Computed values

Y5PdAu4 (space group P4/mmm)
functional: r2SCAN
density of states at the Fermi level with spin-orbit coupling: 0.53 per eV per atom

tetragonal Ba2Pt3AuIn4 (space group P-4m2)
functional: r2SCAN
density of states at the Fermi level with spin-orbit coupling: 0.51 per eV per atom